Task: estimate the B3LYP-D4/C-PCM result for the first intermediate in the cleavage of the Al–Sb bond of the AlSb cluster model Al(OH)2(H2O)-SbH2 by HBr in aqueous solution (3 further explicit waters, etchant at 1 mol/L, its parts already together, a path on which the metal first binds the new group; at this point: with the bond whole and a new group other than water on the metal).
Answer: Al(central)–Sb(leaving) bond length 2.657 Å, aluminum–bromine distance in the new bond 2.364 Å and bond angle between the newly attached and departing groups 118 °

Task: estimate the B3LYP-D4/C-PCM result for the first transition state in the aqueous cleavage of the Al-Sb bond of Al(OH)2(H2O)-SbH2 (a cluster model of AlSb) by HCl (3 further explicit waters, etchant at 1 mol/L, its parts already together, a path on which the metal first binds the new group; at this point: Al-Cl forms).
Answer: Al(central)–Sb(leaving) bond length 2.648 Å, absolute value of the imaginary frequency 64 cm⁻¹, aluminum–chlorine separation along the forming bond 3.011 Å and bond angle between the attacking and departing groups 84 °

Task: estimate the B3LYP-D4/C-PCM result for the first transition state for cleavage of the Al–Sb bond in the AlSb cluster model Al(OH)2(H2O)-SbH2 by OH⁻ in aqueous solution (3 further explicit waters, etchant at 1 mol/L, hydrolysis; at this point: Al-Sb breaks).
Answer: Al(central)–Sb(leaving) bond length 3.574 Å and absolute value of the imaginary frequency 36 cm⁻¹

Task: estimate the B3LYP-D4/C-PCM result for TS1 for Al–Sb cleavage by H3PO4 in the AlSb cluster model Al(OH)2(H2O)-SbH2 in aqueous solution (3 further explicit waters, etchant at 1 mol/L, a path on which the metal first binds the new group; at this point: Al-O forms).
Answer: Al(central)–Sb(leaving) bond length 2.645 Å, absolute value of the imaginary frequency 125 cm⁻¹, aluminum–oxygen separation along the forming bond 2.617 Å and bond angle between the attacking and departing groups 84 °

Q: What does B3LYP-D4/C-PCM give for TS1 for Al–Sb cleavage by HBr in the AlSb cluster model Al(OH)2(H2O)-SbH2 in aqueous solution (3 further explicit waters, etchant at 1 mol/L, its parts already together, a path on which the metal first binds the new group; at this point: Al-Br forms)?
A: The Al(central)–Sb(leaving) bond length is 2.653 Å, the absolute value of the imaginary frequency is 48 cm⁻¹, the aluminum–bromine separation along the forming bond is 3.009 Å and the bond angle between the attacking and departing groups is 84 °.